First-principles data

Si6C5Ge (space group C222), point defect P_C (site 3 of 3), site fraction 1/20 by HSE06 => calculated widest gap near the Fermi level 0.666 eV, calculated gap between filled and empty levels 0.000 eV
CsLi3Nb4S12 (space group Im-3) by SCAN (remark: doubtful: it includes the strain energy of another functional's geometry) => formation energy -1.10 eV per atom
Pt2CoW (space group I4/mmm) by GGA-PBEsol => lowest optical phonon at the zone centre (negative if imaginary) 73.77 cm⁻¹
Zn2Pb3S5 (space group C2/m), (010) face, 6.1 Å slab by HSEsol+SOC => calculated band gap 1.16 eV
InPd4Sc2Y (space group R-3m) by r²SCAN => calculated band gap 0.00 eV
Nb4TaSr2CO8 (space group C2), far configuration by r²SCAN => shortest distance between the two C atoms 4.878 Å
Mo4VGeSi2 (space group I4/mcm) by HSE06 (remark: doubtful: it includes the strain energy of another functional's geometry) => formation energy -0.39 eV per atom
Ba2LuBiO6 (space group C2/m), neutral O vacancy (5-fold site), 30-atom cell by r²SCAN => mean outward shift of the defect site's first shell of neighbours 0.018 Å, largest shift of a host atom 0.265 Å
In2YRbCl6 (space group R3), neutral point defect H_i, supercell of 30 atoms by AM05 => net spin moment of the cell 1 μB, largest spin moment on one atom 0.366 μB
Zr2Ni4GaSb (space group P-3m1), neutral Ga vacancy, 32-atom cell, from the pure elements by GGA-PBEsol => formation energy 3.49 eV
Ni7Co5Fe4 (space group P2/m), neutral point defect Fe_Ni (site 4 of 4), supercell of 32 atoms by r²SCAN => density of states within about 0.4 eV of the Fermi level 0.669 states/eV per atom, spin polarisation near the Fermi level -61.07 %, net spin moment of the cell 52.66 μB, largest spin moment on one atom 3.052 μB
Ir5CoAl4 (space group P4/mmm), (110) surface, 6.3 Å film by HISS => work function 5.02 eV
TaLaBa2O6 (space group C2/m) by GGA-PBEsol => volume 15.8 Å³ per atom
CaRuPb2O6 (space group P21/c) by GGA-PBEsol => lattice constant a 5.673 Å, lattice constant b 5.836 Å, lattice constant c 9.880 Å
CuZnBi (space group F-43m), (110) surface, 8.7 Å film by HISS => density of states within about 0.2 eV of the Fermi level 0.096 states/eV per atom
Ni3CoFe (space group Cmcm), (001) face, 6.9 Å slab by HISS (remark: doubtful: the cells may be in different spin or electronic states, so their differences needn't come from the stated change) => density of states within about 0.2 eV of the Fermi level 0.146 states/eV per atom, spin polarisation near the Fermi level 49.74 %, largest spin moment on one atom 3.375 μB
Zn3SeTe2 (space group Cc), (010) face, 18.8 Å slab by GAM (remark: doubtful: it includes the strain energy of another functional's geometry) => surface energy 0.23 J/m²
Pt4Sc5Mg (space group P4/mmm), (110) face, 9.4 Å slab by GGA-PBEsol => calculated band gap 0.00 eV
ZrYGe (space group P4/nmm), (100) face, 8.3 Å slab by HSE06 (remark: doubtful: it includes the strain energy of another functional's geometry) => surface energy 1.58 J/m²
Cu12Al3Li (space group Im-3m) by SevenNet-l3i5 (machine-learned potential) => formation energy -0.17 eV per atom
PtIr3 (space group R-3m), (11-20) face, 6.8 Å slab by GGA-PBEsol => density of states within about 0.2 eV of the Fermi level 1.405 states/eV per atom
InB4Sb5 (space group Cm), neutral Li interstitial, 30-atom cell by GGA-PBEsol => density of states within about 0.4 eV of the Fermi level 0.203 states/eV per atom
Mo2S3Se (space group Pmc21), sheet, 1 layer by r2SCAN+D3(BJ)-ATM => cleavage energy 0.32 J/m²
Pb2Sr2NaB3N6 (space group Fmmm) by HISS => bulk modulus 84 GPa